Calculated properties

NaCuFe2S4 in P-1
functional: DFT (r2SCAN)
formation energy: -0.65 eV per atom

sulvanite copper niobium selenide in P-43m, cubic
functional: r2SCANh
formation energy: -0.66 eV per atom

RbNiF4 (rubidium nickel fluoride) in P-62m, hexagonal
functional: r2SCAN+U
formation energy: -2.33 eV per atom

NbNaKOF5 in Pna21, orthorhombic
functional: DFT (r2SCAN)
formation energy: -3.24 eV per atom

Rb3BAs2 in C2/c, monoclinic
functional: r2SCAN+rVV10
formation energy: -0.50 eV per atom

Ca2CuZn2Sb3 (calcium copper zinc antimonide) in P63mc, hexagonal
functional: hybrid DFT (HSE06)
formation energy: -0.57 eV per atom

Ag3SbS4 in Pmn21, orthorhombic
functional: DFT (r2SCAN)
formation energy: -0.18 eV per atom

LuTeF in Pnma, orthorhombic
functional: r2SCAN+rVV10
formation energy: -2.81 eV per atom

InTeBr in P21/c
functional: r2SCAN+rVV10
formation energy: -0.69 eV per atom

PaPtGe (protactinium platinum germanide) in P3m1, trigonal
functional: DFT (r2SCAN)
formation energy: -0.96 eV per atom

KNbP2O8 in C2/m, monoclinic
functional: DFT (r2SCAN)
formation energy: -2.60 eV per atom

NaPd2H2 in P6/mmm
functional: DFT (r2SCAN)
formation energy: -0.10 eV per atom

LiCaBi intermetallic in F-43m, cubic
functional: DFT (r2SCAN)
formation energy: -0.86 eV per atom

CdPa2O6 (cadmium protactinium oxide) in Immm, orthorhombic
functional: r2SCAN+U
formation energy: -3.43 eV per atom

La2Pt2Sb (lanthanum platinum antimonide) in Cmmm, orthorhombic
functional: DFT (r2SCAN)
formation energy: -1.27 eV per atom

Na4P2O7 in Cm, monoclinic
functional: DFT (r2SCAN)
formation energy: -2.35 eV per atom
measured: Na4P2O7 (P212121): formation enthalpy = -3188 kJ/mol, or -2.542 eV/atom (298 K)